Simulation summary

the transition state for conversion of Nb(CH₃O)₅ and HCl into Nb(CH₃O)₄Cl and CH₃OH by homogeneous vapor-phase protonolysis (singlet path) was studied in ωB97X-D3(BJ), where its r_H–O (forming bond) equals 1.12 angstrom and its Mayer bond order of the forming H-O bond equals 0.54.